DFT results

formula & space group & case & functional & remark & result \\
\hline
amorphous Ta2O5 with 4.7 OH/nm² & - & HfCl4 adsorbed on a full inhibitor layer of ethanol (bound by EtOH + OH* → C2H5O* + H2O; 4.7 per nm²), less one molecule per cell,, 1.27 nm² supercell & rev-vdW-DF2//r2SCAN+rVV10 & not checked against measurements; one patch of a glass that a learned potential made; the slab has a lower form & adsorption energy for molecular (undissociated) adsorption, negative if favorable -1.02 eV \\
P42/nmc-phase HfO2 (tetragonal) & - & polar-phase (001) in-plane lattice, ε_∥ = +1%, this phase in its lowest-energy epitaxial orientation & r2SCAN+rVV10 & - & ECN of Hf 6.2; mean bond length at Hf sites 2.130 Å; ECN of O 3.1; mean bond length at O sites 2.130 Å \\
the gas-phase dissociation EtCHO → CH3CHCHO + H & - & parent molecule: propanal & PBE0-D3(BJ)//ωB97X-D3(BJ) & not checked against measurements & bond dissociation energy at 0 K 3.60 eV \\
reaction Mo(acac)* + O* → Mo(CH3C(O)CC(CH3)O)* + OH* on Mo(110) & - & acac: acetylacetonate & rev-vdW-DF2 & this method missed its lab check; the barrier may be far too high, as the path may not begin at the reactant's lowest pose & E_TS − E_IS, with the reactants adsorbed separately as the initial state 1.77 eV \\
gas-phase ion-pair formation e⁻ + AsH(tBu) → As(tBu)⁺ (rearranged) + H⁻ + e⁻ & - & - & CCSD(T)//ωB97X-D3(BJ) & not checked against measurements & E_th (thermochemical, 0 K) 10.10 eV \\
first intermediate in the aqueous cleavage of the Si-O bond of SiF3-OSi(OH)3 (a cluster model of SiO2) by F⁻ with NH4⁺ & - & 3 further explicit waters, etchant at 1 mol/L, its parts already together, associative path; at this point: adduct & ωB97M-V/SMD//B3LYP-D4 & - & Wiberg bond order between the central Si and the leaving O 0.69; IAO atomic charge at the Si centre 2.05 e; intrinsic atomic orbital (IAO) charge of the departing oxygen -1.03 e \\
Co & Fm-3m, No. 225 & one nitrogen atom captured by a single vacancy, ferromagnetic, equilibrium vacancy concentration, p(N2) = 1 bar, assuming no compound formation & RPBE & not checked against measurements & log10 of the nitrogen solubility (atoms per host atom) at 100 °C -30.7; log10 of the nitrogen solubility (atoms per host atom) at 400 °C -18.7; log10 of the nitrogen solubility (atoms per host atom) at 800 °C -13.0 \\
TaSi2 & P6_222, No. 180 & germanium-on-silicon substitution & DFT (r2SCAN) & - & Ge Bader charge -0.52 e; Ge site moment, m(Ge) 0.0 Bohr magnetons; relaxation volume 2.4 Å^3; shortest Ge-Si interatomic distance 2.59 Å; shortest Ge-Ta interatomic distance 2.62 Å \\
the reaction Ir(Me-amd)(CO)2(g) + 1/2 [AlI3]2(g) → IrAl(s) + CH3NC(CH3)NCH2(g) + 2 CO(g) + 1/2 H2(g) + 3/2 I2(g) & - & Me-amd: N,N'-dimethylacetamidinate & CCSD(T) with measured sublimation enthalpies and rev-vdW-DF2's formation energy of the solid & - & reaction enthalpy at 298 K 3.84 eV \\
hydrogen substituting for oxygen (H_O) in a-InGaZnO4 at a low density of 4.75 g/cm³ & - & - & HISS & a learned potential made the glass; not checked against measurements & inter-site standard deviation of the lowest single-step barrier, metal-bound H to hydroxyl, charge +1 0.40 eV; spread (1σ) over sites in the smallest single-hop diffusion barrier of H among the cations, charge state +1 0.72 eV \\
sinoite (Si2N2O) & - & titanium-on-silicon substitution, charge -1, spin 1/2, about C1 symmetry, nucleus: Si with 1 O at 1.64 Å and 3 N at 1.67 to 1.74 Å, 3.09 Å from the atom with the most spin & r2SCAN on HSE06 geometries & - & Voronoi spin population of the atom 0.011 electrons \\
AlMe3 adsorbed on β-Si3N4(0001) with 6.0 Si-H and 6.0 NH per nm² & - & molecular adsorption, coverage 0.67 nm⁻² & HSE06-D3//r2SCAN+rVV10 & not checked against measurements; counts from the monomer, though the vapour can be largely dimers & adsorption energy (negative if bound) -1.10 eV \\
amorphous In-Zn mixed oxide with a molar In-to-Zn ratio of 2:1 & - & O atom (bonded to 2 In and 1 Zn; 3.60 Å from the defect) at an O vacancy (charge +2; the missing O was bonded to 3 In and 1 Zn; nearest metals In at 2.1 Å, In at 2.2 Å, Zn at 2.3 Å, In at 2.7 Å and Zn at 3.2 Å) & LAK on r2SCAN geometries & such values missed their lab check; a learned potential made the glass; includes a lasting rearrangement of the glass; the sign means little, as η is near 1 & nuclear quadrupole coupling constant C_Q of ¹⁷O -4.74 MHz \\
NiSi & Pnma & antisite disorder, long-range order parameter 0.75, where 1 is ordered and 0 random & DFT-PBEsol & the lattice partly rebuilt itself on relaxing; a cell changed shape, which a film might not allow; not fully relaxed & typical Ni–Ni nearest-neighbor distance 2.50 Å; typical nearest-neighbor distance from Ni to Si 2.26 Å; typical Si–Si nearest-neighbor distance 2.58 Å \\
the gas-phase dissociative ionization e⁻ + SH(NEt2) → S(NEt2)⁺ + H + 2 e⁻ & - & - & r2SCAN-D4//ωB97X-D3(BJ) & not checked against measurements & E_th (thermochemical, 0 K) 10.22 eV \\
Pt & Fm-3m, No. 225 & freestanding 0.69 nm (110) film, 5 ML thick & RPBE on rescaled PBEsol geometries & - & density of states at the Fermi level 2.37 states/(eV atom) \\
HF-adsorbed Si(100) (θ = 0.8 HF/nm², clean starting surface: p(2×2), buckled dimers) & - & removal of one surface atom as SiF(g), 1.18 nm² surface cell & HSE06//r2SCAN+rVV10 & not checked against measurements; an upper bound & removal energy at the easiest site found, with any ligands taken from the surface 6.04 eV \\
isolated neutral S–Pd diatomic system & - & lowest electronic state found, positive when Pd carries the partial positive charge & scalar-relativistic r2SCAN & - & dipole moment μ at an interatomic distance of 1.2 Å 0.56 D; dipole moment μ at an interatomic distance of 1.3 Å 1.01 D; dipole moment μ at an interatomic distance of 1.4 Å 1.33 D; dipole moment μ at an interatomic distance of 1.5 Å 1.59 D; dipole moment μ at an interatomic distance of 1.6 Å 1.82 D; dipole moment μ at an interatomic distance of 1.8 Å 2.24 D \\
CO2 adsorbed on Ru(10-11) & - & - & rev-vdW-DF2 & this method missed its lab check on binding energies & adsorption Gibbs free energy ΔG_ads(T, p) at T = 200 °C and p = 10 Pa, harmonic approximation 0.31 eV; adsorption Gibbs free energy ΔG_ads(T, p) at T = 300 °C and p = 10 Pa, harmonic approximation 0.56 eV; adsorption Gibbs free energy ΔG_ads(T, p) at T = 400 °C and p = 10 Pa, harmonic approximation 0.81 eV \\
CH3NCH* → CH3N* + CH* on Al-terminated Al3Ti(110) & - & - & RPBE//rev-vdW-DF2 & not checked against measurements & surface reaction energy ΔE, each adsorbate in its own cell -0.87 eV \\
Rh & Fm-3m, No. 225 & close-packed A-step edge (square microfacet) on the (111) face, unreconstructed, monatomic step, from vicinal (112), terrace width 6.2 Å & r2SCAN+rVV10 on rescaled PBEsol geometries & this method missed its lab check & step formation energy E_step per unit cell along the step 570 meV; E_step per unit length 212.4 meV/Å \\
amorphous mixed oxide of indium, gallium and zinc in the atomic proportions 1:3:2 & - & O atom (neighbours Ga at 1.85 Å (which has 4 O), Ga at 1.87 Å (4 O), Zn at 2.14 Å (3 O), Zn at 2.31 Å (4 O); 2.53 Å from the defect) at an O vacancy (charge 0; the missing O was bonded to 1 Ga and 3 Zn; nearest metals Zn at 1.4 Å, Ga at 1.6 Å, Zn at 2.0 Å, Zn at 2.0 Å and Ga at 3.1 Å) & HSE06 ΔSCF on r2SCAN geometries & not checked against measurements; a learned potential made the glass & E_B(O 1s) − ⟨E_B(O 1s, defect-free film)⟩ 0.50 eV \\
gaseous TaCl5(CO) & - & name: carbonylpentachlorotantalum & binary-encounter-Bethe (BEB) theory on Hartree-Fock orbitals with an ωB97M-V threshold & not checked against measurements; its ionization threshold is unsure; Hartree-Fock's electronic state may differ from DFT's & total ionization cross section at an incident electron energy of 100 eV 19.9 Å²; total ionization cross section at an incident electron energy of 200 eV 15.9 Å²; total ionization cross section at an incident electron energy of 500 eV 9.31 Å²; total ionization cross section at an incident electron energy of 1000 eV 5.65 Å² \\
MgO & Fm-3m & Pt on Mg's site & r2SCAN with HSE06 band edges & - & most positive stable charge 2 e; q_min (lowest stable charge state) -2 e \\
Lu-doped, O-deficient tetragonal ZrO2 (P42/nmc) with Lu on 6.25% of cation sites and compensating vacancies on 1.56% of O sites & - & zero stress, one Zr30Lu2O63 special quasirandom structure (SQS) & DFT (r2SCAN) & the same calculation in r2SCAN+rVV10 missed its lab check & energy above the polar orthorhombic phase (Pca2_1) 8.5 meV per formula unit \\
N absorbed interstitially just under the Si-terminated (112) surface of MoSi2 (tetragonal) & - & most favorable subsurface site in the top 2.15 Å for the most weakly adsorbed atom at a coverage of 4.8 N atoms per nm² (4 per supercell), the rest left on the surface & BEEF-vdW on rescaled rev-vdW-DF2 geometries & the same calculation in rev-vdW-DF2 missed its lab check on pure metals & energy with respect to surface-adsorbed N 1.64 eV \\
dissociation of rearranged BFI2⁺ into BFI⁺ and I in the gas phase & - & - & ωB97M-V//ωB97X-D3(BJ) & not checked against measurements & fragmentation energy at 0 K 1.12 eV \\
gas-phase dissociative ionization e⁻ + SiPh(OMe)3 → Si(OMe)3⁺ + Ph + 2 e⁻ & - & - & PBE0-D3(BJ)//ωB97X-D3(BJ) & not checked against measurements & E_th (thermochemical, 0 K) 10.58 eV \\
amorphous Ga-Zn mixed oxide with a molar Ga-to-Zn ratio of 5:1 & - & O atom (bonded to 3 Ga and 1 Zn; 2.75 Å from the defect) at an O vacancy (charge 0; the missing O was bonded to 2 Ga and 2 Zn; nearest metals Ga at 1.5 Å, Ga at 1.7 Å, Zn at 2.5 Å, Zn at 2.6 Å and Ga at 3.3 Å) & DFT (r2SCAN) & not checked against measurements; a learned potential made the glass; with the core hole its sign may differ & O 1s BE shift (initial state only) vs. mean O BE of the defect-free film 0.74 eV; initial-state O 1s core-level binding energy shift relative to the same atom in the defect-free structure 0.01 eV \\
the reaction Ir(cod)(Cp)* → Ir(cyclo[CCHCHCHCH])(cod)* + H* on Ir(111) & - & cod: 1,5-cyclooctadiene & r2SCAN+rVV10//rev-vdW-DF2 & this method puts whole depositions too far uphill & surface reaction energy ΔE, each adsorbate in its own cell -3.14 eV \\
Al3Ir & P63/mmc & off-center O on Al's site, the 2b Al site & LAK + defect scattering theory & not checked against measurements; the lattice has imaginary phonons in one or more functionals & direction-averaged residual resistivity per atomic percent in the dilute limit 82.5 μΩ cm per at.% \\
I atom loss from gaseous SiCl3I to form SiCl3 & - & - & r2SCAN-D4//ωB97X-D3(BJ) & not checked against measurements & bond dissociation energy at 0 K 2.96 eV \\